Relaxed structures from a DFT study of these cases:
- Ir in place of one Al atom in the top plane of the Al/Ru-terminated RuAl(110) surface
- Ir in place of one Al atom 2.1 Å below the Al/Ru-terminated RuAl(110) surface
- Ir in place of one Al atom 4.2 Å below the Al/Ru-terminated RuAl(110) surface

They can include metastable forms, forms that only their symmetry keeps from distorting, and reference structures, such as a clean host or a free molecule. Many lattices were held, and may come from another functional. Learned potentials proposed many of the starting structures, and made any amorphous part.

A slab (35 Al, 1 Ir and 36 Ru atoms), relaxed in rev-vdW-DF2 with the first 24 atoms held:
72
Lattice="8.9748 0 0 -2.9916 8.4615 0 0 0 24.1" pbc="T T F"
Ru 4.487 0 5.5
Al 1.994 0.705 5.5
Ru -0.499 1.41 5.5
Al 5.983 2.115 5.5
Ru 3.49 2.821 5.5
Al 0.997 3.526 5.5
Ru -1.496 4.231 5.5
Al 4.986 4.936 5.5
Ru 2.493 5.641 5.5
Al 0 6.346 5.5
Ru -2.493 7.051 5.5
Al 3.989 7.756 5.5
Al 0 0 7.615
Ru 6.482 0.705 7.615
Al 3.989 1.41 7.615
Ru 1.496 2.115 7.615
Al -0.997 2.821 7.615
Ru 5.485 3.526 7.615
Al 2.992 4.231 7.615
Ru 0.499 4.936 7.615
Al -1.994 5.641 7.615
Ru 4.487 6.346 7.615
Al 1.994 7.051 7.615
Ru -0.499 7.756 7.615
Al 1.993 0.703 9.709
Ru -0.499 1.41 9.724
Al 5.984 2.114 9.713
Ru 3.49 2.82 9.713
Al 0.996 3.527 9.713
Ru -1.495 4.231 9.724
Al 4.987 4.938 9.708
Ru 2.491 5.643 9.725
Al -0.001 6.346 9.717
Ru -2.493 7.051 9.725
Al 3.989 7.756 9.718
Ru 1.498 8.459 9.725
Ru 6.469 0.705 11.842
Al 3.986 1.437 11.825
Ru 1.492 2.105 11.828
Al -0.997 2.82 11.84
Ru 5.49 3.535 11.827
Al 2.995 4.202 11.824
Ru 0.512 4.935 11.842
Al -1.988 5.648 11.839
Ru 4.476 6.328 11.84
Al 1.995 7.051 11.847
Ru -0.487 7.773 11.84
Al 5.978 8.454 11.839
Al 1.981 0.718 13.941
Ru 8.466 1.408 13.949
Al 5.981 2.136 13.924
Al 1.001 3.502 13.925
Ru -1.484 4.23 13.949
Al 5.001 4.92 13.94
Al -0.009 6.345 13.917
Al 4 7.755 13.917
Ru 4.485 0.004 13.976
Ru 3.491 2.819 13.965
Ru 2.498 5.633 13.975
Ru -2.492 7.05 13.954
Ru 6.483 0.714 16.01
Ru 1.516 2.142 16.042
Ru 5.464 3.495 16.042
Ru 0.498 4.923 16.011
Ru 4.502 6.362 16.016
Ru -0.511 7.736 16.016
Al 0.002 0.024 16.063
Al 3.987 1.353 16.14
Al -0.997 2.819 16.076
Al 2.994 4.285 16.14
Al 6.98 5.614 16.063
Ir 1.996 7.048 16.071

A slab (35 Al, 1 Ir and 36 Ru atoms), relaxed in rev-vdW-DF2 with the first 24 atoms held:
72
Lattice="8.9748 0 0 -2.9916 8.4615 0 0 0 24.1" pbc="T T F"
Ru 4.487 0 5.5
Al 1.994 0.705 5.5
Ru -0.499 1.41 5.5
Al 5.983 2.115 5.5
Ru 3.49 2.821 5.5
Al 0.997 3.526 5.5
Ru -1.496 4.231 5.5
Al 4.986 4.936 5.5
Ru 2.493 5.641 5.5
Al 0 6.346 5.5
Ru -2.493 7.051 5.5
Al 3.989 7.756 5.5
Al 0 0 7.615
Ru 6.482 0.705 7.615
Al 3.989 1.41 7.615
Ru 1.496 2.115 7.615
Al -0.997 2.821 7.615
Ru 5.485 3.526 7.615
Al 2.992 4.231 7.615
Ru 0.499 4.936 7.615
Al -1.994 5.641 7.615
Ru 4.487 6.346 7.615
Al 1.994 7.051 7.615
Ru -0.499 7.756 7.615
Ru 4.494 0.002 9.731
Al 1.996 0.701 9.711
Ru 8.47 1.407 9.727
Al 5.98 2.124 9.702
Ru 3.487 2.821 9.723
Al 0.997 3.526 9.707
Ru -1.493 4.231 9.723
Al 4.989 4.927 9.703
Ru 2.499 5.644 9.728
Al -0.002 6.35 9.711
Ru 6.475 7.049 9.731
Al 3.989 7.756 9.709
Ru 6.481 0.698 11.832
Al 3.983 1.41 11.835
Ru 1.486 2.119 11.826
Al 7.975 2.819 11.837
Ru 5.485 3.525 11.832
Al 2.994 4.231 11.837
Ru 0.508 4.932 11.825
Al -1.989 5.641 11.835
Ru 4.488 6.353 11.832
Ru -0.499 7.756 11.84
Al 8.968 -0.001 11.855
Al 2.001 7.051 11.855
Al 1.966 0.725 13.911
Al 5.983 2.102 13.929
Ru 3.493 2.821 13.933
Al 0.997 3.525 13.936
Ru 7.476 4.228 13.933
Al 4.986 4.948 13.929
Al 0.029 6.325 13.911
Ru 4.465 0.009 13.957
Ru -0.499 1.428 13.963
Ru 2.493 5.622 13.963
Ru -2.471 7.041 13.957
Ir 3.989 7.756 14.054
Ru 1.462 2.071 16.018
Ru 5.485 3.524 16.01
Ru 0.532 4.98 16.019
Ru -0.499 7.755 15.971
Ru 6.456 0.823 16.098
Al 3.96 1.43 16.065
Al -0.974 2.886 16.081
Al 2.97 4.163 16.081
Al -1.966 5.619 16.064
Ru 4.513 6.227 16.097
Al 2.066 7.1 16.083
Al 5.912 8.412 16.084

A slab (35 Al, 1 Ir and 36 Ru atoms), relaxed in rev-vdW-DF2 with the first 24 atoms held:
72
Lattice="8.9748 0 0 -2.9916 8.4615 0 0 0 24.1" pbc="T T F"
Ru 4.487 0 5.5
Al 1.994 0.705 5.5
Ru -0.499 1.41 5.5
Al 5.983 2.115 5.5
Ru 3.49 2.821 5.5
Al 0.997 3.526 5.5
Ru -1.496 4.231 5.5
Al 4.986 4.936 5.5
Ru 2.493 5.641 5.5
Al 0 6.346 5.5
Ru -2.493 7.051 5.5
Al 3.989 7.756 5.5
Al 0 0 7.615
Ru 6.482 0.705 7.615
Al 3.989 1.41 7.615
Ru 1.496 2.115 7.615
Al -0.997 2.821 7.615
Ru 5.485 3.526 7.615
Al 2.992 4.231 7.615
Ru 0.499 4.936 7.615
Al -1.994 5.641 7.615
Ru 4.487 6.346 7.615
Al 1.994 7.051 7.615
Ru -0.499 7.756 7.615
Ru 4.488 0 9.726
Al 1.994 0.699 9.715
Ru -0.491 1.409 9.726
Al 5.991 2.113 9.713
Ru 3.495 2.807 9.716
Al 1.001 3.528 9.724
Ru -1.496 4.23 9.742
Al 4.982 4.934 9.723
Ru 2.488 5.654 9.716
Al -0.008 6.348 9.713
Ru 6.475 7.052 9.726
Al 3.99 7.762 9.715
Ru 6.485 0.706 11.844
Ru 1.495 2.097 11.849
Al -0.973 2.805 11.84
Ru 5.505 3.514 11.847
Ir 2.991 4.23 11.847
Ru 0.479 4.947 11.847
Al 6.957 5.655 11.84
Ru 4.489 6.362 11.849
Ru -0.501 7.754 11.844
Al -2.992 8.461 11.84
Al 3.991 1.412 11.858
Al 1.993 7.049 11.858
Ru -0.484 1.409 13.946
Al 1.003 3.53 13.944
Ru -1.495 4.23 13.925
Al 4.981 4.93 13.944
Ru 6.468 7.051 13.946
Al 1.997 0.688 13.958
Al 5.997 2.105 13.953
Ru 3.497 2.803 13.983
Ru 2.486 5.657 13.983
Al -0.013 6.354 13.954
Al 3.987 7.772 13.958
Ru 1.496 8.46 13.972
Ru 1.506 2.121 16.039
Al -0.994 2.834 16.046
Ru 5.468 3.51 16.04
Ru 0.516 4.95 16.04
Al 6.979 5.626 16.046
Ru 4.478 6.338 16.039
Al 0 -0.001 16.068
Ru 6.492 0.72 16.061
Al 3.99 1.373 16.124
Al 2.992 4.23 16.104
Al 1.995 7.087 16.125
Ru -0.508 7.74 16.062
